DFT results

Q: What does PBE0-D3(BJ) on r²SCAN+rVV10 geometries give for the reaction Si-O + H2S → Si-SH + H-O of one molecule with one Si-O bond in HfSiO₄ in non-crystalline form (lowest found in a search over such bonds) (remark: the same calculation in r2SCAN+rVV10 missed its lab check on reaction energies; a learned potential made the glass; the search is unsure in glasses with a metal; the attacked bond doesn't fully break)?
A: The overall reaction energy from the free gas molecule and guest-free glass to the product (negative if downhill) is -0.40 eV.